DFT results

| Compound | System | Theory | Internuclear distance of the scissile Si–N bond to the leaving group [Å] |
|---|---|---|---|
| second intermediate in the aqueous cleavage of the Si-N bond of Si(OSiH3)(NH2)2-NHSiH3 (a cluster model of silicon oxynitride) by water (helped by NH3) | 3 further explicit waters, etchant at 1 mol/L, associative path; at this point: adduct | B3LYP-D4/C-PCM | 1.751 |